| crystal | case | method | vibrational frequency of N in the fixed host (lowest of three modes) [cm⁻¹] | vibrational frequency of N in the fixed host (middle of three modes) [cm⁻¹] | vibrational frequency of N in the fixed host (highest of three modes) [cm⁻¹] |
|---|---|---|---|---|---|
| interstitial nitrogen under the surface of ferromagnetic cobalt(0001) | the most weakly bound atom of an adsorbed layer of 4.2 N atoms/nm² (2 per cell), with the others left on the surface, most stable site up to 2.15 Å deep | rev-vdW-DF2 | 532 | 580 | 588 |